| Formula | Space group | System | Functional | Result |
|---|---|---|---|---|
| MnPt4Li3 | Pmmm | - | r²SCAN | density of states N(E) averaged over approximately EF ± 0.2 eV 0.347 states/eV per atom; spin polarization near EF -8.78 %; maximum local spin moment 4.160 μ_B |
| MgPd3Cu2 | No. 164 | (10-10)-plane biaxial strain: +4.5% | DFT-LDA | V/N 14 A^3/atom |
| HfZr4Zn5 | No. 123 | - | r2SCAN+SOC | density of states N(E) averaged over approximately EF ± 0.2 eV 0.249 states/eV per atom |
| LiSr2CuO4 | P4/mmm | - | MACE-MPA-0 (machine-learned potential) | frequency of the lowest Γ-point optical mode (negative values denote imaginary frequencies) 107.2 cm⁻¹ |